Calculated properties

We ran ωB97X-D3(BJ) on gaseous B2Cl4⁻ (doublet, anion of: diboron tetrachloride) and found that its B-Cl bond length is 1.811 Å and its B-B distance is 1.604 Å.